Calculated properties

gaseous CaI2 (name: calcium diiodide) was studied in ωB97X-D3(BJ), where its Ca Hirshfeld charge equals 0.75 e and its partial charge per I atom (Hirshfeld) equals -0.37 e. gaseous CaCl⁺ (singlet, cation of: calcium monochloride) was studied in ωB97X-D3(BJ), where its Ca Hirshfeld charge equals 1.30 e and its Cl Hirshfeld charge equals -0.30 e.